Calculated properties

Compound  Space group  Case  Functional  Result
CsIrPtGe3  P3m1  no spin  r2SCAN+rVV10  enthalpy of formation -0.24 eV per atom
VCo2Zn  Fm-3m  -  r2SCAN  crystal density 8.34 g/cm3; E_compound − E_competing phases -59 meV/atom; atomisation energy per atom 4.05 eV per atom; total density of states (TDOS) at EF 0.35 per eV per atom